Simulation summary

formula, space group, theory, bulk modulus B [GPa], experiment
Ca4Pt2Au, R-3m, r2SCAN, 56, -
Y2MnSnO6, R3, r2SCAN+U, 138, -
lithium niobite (LiNbO2), -, r2SCAN, 167, -
AgCuF3, P-1, r2SCAN, 74, -
aluminum oxide, Pna21, r2SCAN, 223, "Al2O3 (trigonal, R-3c): bulk modulus 251 GPa (polycrystal, 293 K)"
Al6Hf6N, Fd-3m, r2SCAN, 137, -
SnSrSe2F, P4/nmm, r2SCAN, 40, -
Al2Cu4Y, I4/mmm, r2SCAN, 120, -